monoclinic HfO2, O(i) defect, spin state with total moment 0 μB for defect charge +2 and 1 μB for defect charge +1 | HSE06 hybrid DFT | generalised configuration coordinate offset ΔQ between the +2 and +1 charge states: 4.87 amu^½ Å | ΔR_max between charge states +2 and +1: 0.52 Å